{"compound": "RbFeIrAs2", "space_group": "I-4m2, No. 119", "method": "r²SCAN", "iron 3d density of states at the Fermi energy per eV per iron atom": 0.19, "iridium 5d density of states at the Fermi energy per eV per iridium atom": 0.16, "arsenic 4s density of states at the Fermi energy per eV per arsenic atom": 0.005, "arsenic 4p density of states at the Fermi energy per eV per arsenic atom": 0.079}
{"compound": "TiWC2", "space_group": "R-3m, No. 166", "method": "r²SCAN", "titanium 3d density of states at the Fermi energy per eV per titanium atom": 0.34, "tungsten 5d density of states at the Fermi energy per eV per tungsten atom": 0.50, "carbon 2p density of states at the Fermi energy per eV per carbon atom": 0.13}
{"compound": "La21Cr8Sn7C12", "space_group": "R3m", "method": "r²SCAN", "lanthanum 5d density of states at the Fermi energy per eV per lanthanum atom": 0.23, "lanthanum 4f density of states at the Fermi energy per eV per lanthanum atom": 0.022, "chromium 3d density of states at the Fermi energy per eV per chromium atom": 0.25, "tin 5s density of states at the Fermi energy per eV per tin atom": 0.002, "tin 5p density of states at the Fermi energy per eV per tin atom": 0.078, "carbon 2p density of states at the Fermi energy per eV per carbon atom": 0.045}
{"compound": "Rh2PtInB", "space_group": "P4/mmm", "method": "r²SCAN", "rhodium 4d density of states at the Fermi energy per eV per rhodium atom": 0.20, "platinum 5d density of states at the Fermi energy per eV per platinum atom": 0.077, "indium 5s density of states at the Fermi energy per eV per indium atom": 0.00, "indium 5p density of states at the Fermi energy per eV per indium atom": 0.040, "boron 2p density of states at the Fermi energy per eV per boron atom": 0.013}